Calculated properties

| compound | symmetry | system | theory | remark | result |
|---|---|---|---|---|---|
| Sr2SnIrO6 | C2/m | - | PBEsol+SOC | - | average DOS within approximately ±0.2 eV of the Fermi level 0.435 states/eV per atom; largest local magnetic moment (spin contribution) 0.118 Bohr magnetons; maximum on-site orbital magnetic moment (absolute value) 0.141 Bohr magnetons |
| Co2Rh3Al3 | P4/mmm | - | DFT-PBEsol | - | average DOS within approximately ±0.2 eV of the Fermi level 0.856 states/eV per atom; spin polarisation near the Fermi level -63.34 %; largest local magnetic moment (spin contribution) 1.399 Bohr magnetons |
| Sc3O | P6322 | - | DFT (LDA) | - | average DOS within approximately ±0.2 eV of the Fermi level 1.475 states/eV per atom |
| Sn3S | Pmm2 | +3% isotropic strain within the (001) plane | DFT (LDA) | doubtful: the k-mesh, or the interpolation on it, may be too coarse | average DOS within approximately ±0.2 eV of the Fermi level 0.424 states/eV per atom; average vF 7.205 10⁵ m/s |
| MnIr2Al3 | P4/mmm | -1.2% biaxial strain in the (110) plane | DFT-r2SCAN | - | average DOS within approximately ±0.2 eV of the Fermi level 0.287 states/eV per atom; spin polarisation near the Fermi level -8.94 %; largest local magnetic moment (spin contribution) 2.912 Bohr magnetons |
| BaSrMnZn2As2O2 | I4mm | biaxially strained by +1% in the (001) plane, cell otherwise fixed | BEEF-vdW | doubtful: the average over energy may be far from the value at the Fermi level itself, and can even change the other way | average DOS within approximately ±0.2 eV of the Fermi level 0.150 states/eV per atom; spin polarisation near the Fermi level -39.21 % |
| WCo4Al3 | I4/mmm | - | DFT-PBEsol | - | average DOS within approximately ±0.2 eV of the Fermi level 0.494 states/eV per atom; spin polarisation near the Fermi level 21.50 %; GH 108.0 GPa; isotropic Young's modulus in the Voigt–Reuss–Hill (VRH) scheme 276.3 GPa; elastic constant C11 379.4 GPa; elastic constant C12 90.13 GPa |
| Y4CNS2 | P2/m | - | DFT-HSE06 | - | average DOS within approximately ±0.2 eV of the Fermi level 0.192 states/eV per atom |
| CaCuAsF | P4/nmm | - | DFT-PBEsol | doubtful | average DOS within approximately ±0.2 eV of the Fermi level 0.369 states/eV per atom |
| NaCu4S4 | P-3m1 | - | DFT-PBEsol | - | average DOS within approximately ±0.2 eV of the Fermi level 0.254 states/eV per atom |
| Ti4GeC2P | P-6m2 | +1% strain along [11-20], no Poisson relaxation | DFT-PBEsol | - | average DOS within approximately ±0.2 eV of the Fermi level 0.387 states/eV per atom; energy relative to the unstrained structure 1.186 meV/atom; applied uniaxial stress (σ > 0 for tension) 3.057 GPa |
| Li3ScBi2 | P-3m1 | cell parameters taken from Li3YBi2 | DFT (LDA) | - | average DOS within approximately ±0.2 eV of the Fermi level 0.166 states/eV per atom |